DFT results

We ran transition-state theory on ωB97M-V//r²SCAN+rVV10 on the reaction O-H* + RuCpEt(CO)2 → O-Ru(C5H5)(CO)2* + C2H6 (RuCpEt(CO)2 = dicarbonyl(cyclopentadienyl)(ethyl)ruthenium) at a full inhibitor layer of (dimethylamino)trimethylsilane (bound by SiMe3(NMe2) + H* → SiC3H9* + C2H7N; 0.7 per nm²) on methylated amorphous SiO₂ with 2.8 Si-CH₃/nm² and 1.4 OH/nm² (model of SiOCH) (1.45 nm² cell, gas at 10 Pa) (remark: not checked against measurements; a higher saddle may lie on the way; an unconfirmed saddle; one patch of a glass that a learned potential made; the slab may have a lower form; with estimated vibrations) and found that its log10 of the rate constant of the reaction from the adsorbed state in s⁻¹ (250 °C) is -13.6.
We ran transition-state theory on rev-vdW-DF2//r²SCAN+rVV10 on the reaction O-H* + Ru(cymene)(chd) → O-Ru(chd)(cymene·H)* (Ru(cymene)(chd) = (1,3-cyclohexadiene)(p-cymene)ruthenium) on β-Si3N4(0001) with 6.0 OH and 6.0 NH per nm² (1.50 nm² cell, gas at 10 Pa) (remark: this method missed its lab check on sticking probabilities; a lower path may exist; the saddle may be that of another motion; the slab has a lower form; with estimated vibrations) and found that its log10 of the rate constant of the reaction from the adsorbed state in s⁻¹ (250 °C) is -1.5.
We ran transition-state theory on rev-vdW-DF2//r²SCAN+rVV10 on the reaction SiMe3(NEt2) → SiMe3* + NEt2* (SiMe3(NEt2) = (diethylamino)trimethylsilane) on amorphous HfO2 with 6.7 OH per nm² (1.19 nm² cell, gas at 10 Pa) (remark: this method missed its lab check on sticking probabilities; one patch of a glass that a learned potential made; with estimated vibrations) and found that its log10 of the rate constant of the reaction from the adsorbed state in s⁻¹ (250 °C) is -6.1.
When the reaction Si(nPr)Cl3 → SiC3H7* + Cl* + Cl* + Cl* (Si(nPr)Cl3 = trichloro(propyl)silane) on clean ruthenium (0001) surface (1.01 nm² cell, gas at 10 Pa) is calculated with transition-state theory on optB88-vdW//r²SCAN+rVV10 (remark: r2SCAN+rVV10 missed its lab check on sticking probabilities; with estimated vibrations), the log10 of the rate constant of the reaction from the adsorbed state in s⁻¹ (250 °C) is 6.7.
We ran transition-state theory on rev-vdW-DF2//r²SCAN+rVV10 on the reaction Mo(C6H6)* + H2 → MoH(C6H6)* + H* (with that H on an atom that held the fragment) on Mo(C₆H₆)₂-treated amorphous Al₂O₃ (7.2 OH/nm², Mo(C₆H₆) adsorbed, C₆H₆ released) (1.11 nm² cell, gas at 10 Pa) (remark: not checked against measurements; a lower path may exist; one patch of a glass that a learned potential made; the precursor's own reaction is doubtful; the saddle may be that of another motion; the slab has a lower form; with estimated vibrations) and found that its log10 of the rate constant of the reaction from the adsorbed state in s⁻¹ (250 °C) is -5.8.
We ran transition-state theory on rev-vdW-DF2//r²SCAN+rVV10 on the reaction [C2H2N3]* + HfCl4 → Cl* + [C2H2N3]HfCl3* at a full inhibitor layer of 1,2,4-triazole (bound by triazole → C2H2N3* + ½ H2; 5.4 per nm²) on clean copper (111) surface (1.48 nm² cell, gas at 10 Pa) (remark: not checked against measurements; from a constrained structure, not a true saddle; the top may be a constrained point on the way into the layer; with estimated vibrations) and found that its log10 of the rate constant of the reaction from the adsorbed state in s⁻¹ (250 °C) is 1.2.
We ran transition-state theory on rev-vdW-DF2//r²SCAN+rVV10 on the reaction MoO2Cl2 → MoO2Cl* + Cl* at a full inhibitor layer of pyrrole (bound by pyrrole → C4H4N* + ½ H2; 4.6 per nm²) on bare Mo(110) (1.54 nm² cell, gas at 10 Pa) (remark: not checked against measurements; from a constrained structure, not a true saddle; the adsorbed precursor is ionized, so this holds only at about one per cell; the inhibitors move aside, over an unknown barrier; the top may be a constrained point on the way into the layer; with estimated vibrations) and found that its log10 of the rate constant of the reaction from the adsorbed state in s⁻¹ (400 °C) is 9.6.